DFT results

Q: What does MACE-MPA-0 (machine-learned potential) give for orthorhombic ZrSc2Ru3P3 [Amm2, orthorhombic] (remark: doubtful: the cell and its end members may not have kept one structure)?
A: The mixing enthalpy with respect to P-62m ScRuP and P-62m ZrRuP is -2.479 meV/atom.